## (0001)-oriented Cu$_{2}$Mg$_{4}$Zn surface (R$\bar{3}$m), 7.0 Å thick film
DFT (LDA) results
remark: doubtful
density of states within about 0.2 eV of the Fermi level: 0.388 states/eV per atom

## (110)-oriented CHf$_{3}$N$_{4}$Zr$_{2}$ surface (I4mm), 9.1 Å thick film
DFT-r2SCAN results
density of states within about 0.2 eV of the Fermi level: 0.258 states/eV per atom

## MoReS$_{2}$Se$_{2}$ (Pm), two-dimensional structure, 1-layer-thick film
TASK results
density of states within about 0.2 eV of the Fermi level: 0.494 states/eV per atom

## Al$_{2}$Ni$_{2}$Y (I4/mmm)
DFT (LDA) results
density of states within about 0.2 eV of the Fermi level: 0.834 states/eV per atom

## AsNi$_{2}$Se$_{2}$ (P6$_{3}$/mmc)
r2SCAN+D3(BJ) results
density of states within about 0.2 eV of the Fermi level: 0.450 states/eV per atom

## UB$_{12}$ (uranium dodecaboride) (Fm$\bar{3}$m), (001) surface, 7.4 Å thick film
rVV10 results
density of states within about 0.2 eV of the Fermi level: 0.584 states/eV per atom

## Rh$_{3}$Ru, (100)-cut slab, roughly 8 Å in thickness, outermost Ru sites occupied by Os
DFT-r2SCAN results
density of states within about 0.2 eV of the Fermi level: 1.520 states/eV per atom

## (100)-oriented HfPt$_{2}$Si$_{2}$ surface (I4/mmm), 7.9 Å thick film
DFT-HSE06 results
density of states within about 0.2 eV of the Fermi level: 0.318 states/eV per atom